Task: estimate the DFT (r2SCAN) result for the (001) facet of La5Si3N9 (Cmce) (outermost layer half a layer of La2N4, subsurface Si).
Answer: displacement of surface lanthanum atoms away from the middle of the slab 0.30 angstrom

Q: What does r²SCAN+rVV10 give for a neutral vacant Mn site in Mg3MnTe4 (P-4m2) (Mn-rich)?
A: The formation enthalpy is 3.1 eV.

Task: estimate the r²SCAN+rVV10 with HSE06 band edges result for Mg on La's site in La3ZnGaSe7 (P63) (remark: further charges may be stable).
Answer: emission linewidth at room temperature for electron capture by the 0 charge state 0.31 eV

Q: What does r²SCAN+rVV10 give for the (010) facet of SrYAgSe3 (Cmcm) (outermost layer Sr, subsurface 2 Se)?
A: The displacement of surface strontium atoms away from the middle of the slab is -0.61 angstrom.

Q: What does r²SCAN+rVV10 give for the (001) facet of Ba2TiSe4 (P2_1/m) (outermost layer Ba, subsurface Se, from the bulk band edges)?
A: The E_vac − E_CBM is 2.2 eV.

Q: What does DFT (r2SCAN) give for the (01-12) facet of rhombohedral sodium azide (outermost layer N, subsurface NaN)?
A: The displacement of surface nitrogen atoms away from the middle of the slab is -0.26 angstrom.

Q: What does r²SCAN+rVV10 give for the (110) facet of ZnInGaSe4 (I-4) (outermost layer half a layer of InSe2, subsurface Se)?
A: The average surface energy of the two slab faces is 0.69 J m⁻², the ESS − EV (filled surface states) is 0.59 eV and the azimuthally averaged mean surface stress (tensile > 0) is 0.1 N/m.

Task: estimate the hybrid DFT (HSE06) result for Ge replacing In in zinc-blende indium arsenide.
Answer: E(+/0) - E_VBM 0.43 eV and E_CBM - E(+/0) 0.00 eV